[r2SCAN meta-GGA] W5Ta4 in I4/mmm: density of states within about 0.4 eV of the Fermi energy = 0.660 states/eV per atom
[HSE12s] PtPd3 in P-6m2, Ga substituting for Pt, 1 in 9: density of states within about 0.4 eV of the Fermi energy = 1.138 states/eV per atom
[DFT (PBEsol)] hexagonal Co3N: density of states within about 0.4 eV of the Fermi energy = 1.246 states/eV per atom, near-EF spin polarization = -42.70 %, max. atomic spin moment ms = 0.834 Bohr magnetons
[r2SCAN meta-GGA] AuNiBa2As2 in P-6m2, neutral Au self-interstitial (Au_i), 24 atoms per supercell (remark: doubtful: a label or description may not fit the structure that was computed): density of states within about 0.4 eV of the Fermi energy = 0.321 states/eV per atom
[DFT (PBEsol)] Pd7Ti in C2/m, substitutional Ni on the Pd site (Ni_Pd) (next to 12 Pd), 1 in every 28 substituted (remark: doubtful: it relaxed to a cell whose proportions differ from the given one's by over 8%): density of states within about 0.4 eV of the Fermi energy = 0.927 states/eV per atom, near-EF spin polarization = -5.42 %, total spin magnetic moment of the cell = 0.812 Bohr magnetons, max. atomic spin moment ms = 0.454 Bohr magnetons
[r2SCAN+SOC] AlAgYLa in P4mm: density of states within about 0.4 eV of the Fermi energy = 0.659 states/eV per atom
[r2SCAN+rVV10] Mg3CaBa2 in P4/mmm: density of states within about 0.4 eV of the Fermi energy = 0.886 states/eV per atom
[HSE06 hybrid DFT] AlZn4Au3Ca2 in P-4m2, neutral Al on the Au site (Al_Au) (8-fold site), 30 atoms per supercell: density of states within about 0.4 eV of the Fermi energy = 0.357 states/eV per atom
[r2SCAN meta-GGA] Au4MgBa2Ge3 in P-4m2, neutral Au on the Ge site (Au_Ge) (4-fold site), 30 atoms per supercell: density of states within about 0.4 eV of the Fermi energy = 0.465 states/eV per atom
[r2SCAN meta-GGA] YLa3Ba4Te8 in R-3m: density of states within about 0.4 eV of the Fermi energy = 0.527 states/eV per atom
[HSEsol] Al3Pt2 in P-3m1: density of states within about 0.4 eV of the Fermi energy = 0.154 states/eV per atom
[DFT (PBEsol)] Mo4W5Cr3V2Ta2 in I-42m: density of states within about 0.4 eV of the Fermi energy = 0.524 states/eV per atom, enthalpy of mixing ΔH_mix from the P-4m2 end members TaVW4Mo2 and TaVCr4Mo2 = 40.85 meV per atom